Simulation summary

Ge2CTe6 in C222; MACE-MPA-0 (machine-learned potential); average volume per atom: 41.2 Å³/atom
In4P2AsSb in P-4m2; MACE-MPA-0 (machine-learned potential); elastic tensor component C44: 30.00 GPa; polycrystalline Poisson's ratio ν (Hill average): 0.327; Vickers hardness HV from an empirical formula: 3.231 GPa; polycrystalline longitudinal sound velocity: 4.060 km s⁻¹; transverse elastic wave velocity in the polycrystal: 2.060 km s⁻¹; Debye temperature from elastic wave velocities: 222.3 K
Nb3AsP2 in Cm, monoclinic, +1% equibiaxial strain in (010); DFT (r2SCAN) (remark: doubtful: the average over energy may be far from the value at the Fermi level itself, and can even change the other way); D(E) averaged from about 0.4 eV below to about 0.4 eV above EF: 0.263 states/eV per atom
RbRe2O6 in Fd-3m, cubic; DFT (PBEsol); D(E) averaged from about 0.4 eV below to about 0.4 eV above EF: 0.605 states/eV per atom; spin polarisation near the Fermi level: 2.06 %
NaIn in Pmmn, orthorhombic; MACE-MPA-0 (machine-learned potential) (remark: without LO-TO splitting); highest-frequency Γ mode without LO–TO splitting: 163 cm-1
HfZr3O8 in Amm2, orthorhombic, -0.5% equibiaxial strain in (010); DFT (PBEsol); strain energy Es: 0.672 meV per atom; average of the two in-plane principal stresses (tension taken as positive): -1.582 GPa
Ge2SbGaTe5 in P3m1, trigonal; rev-vdW-DF2; lattice parameter a: 4.195 Å; lattice parameter c: 16.77 Å; theoretical density: 6.335 g/cc; ⟨dNN⟩: 2.928 Å; shortest Sb–neighbor distance in the first coordination shell: 3.003 Å; largest Sb–ligand distance in the first coordination shell: 3.186 Å
LaIrGe3 in I4mm, tetragonal, +2% equibiaxial strain in (001); DFT (LDA); D(E) averaged from about 0.2 eV below to about 0.2 eV above EF: 0.337 states/eV per atom; strain energy Es: 8.945 meV per atom; average of the two in-plane principal stresses (tension taken as positive): 3.628 GPa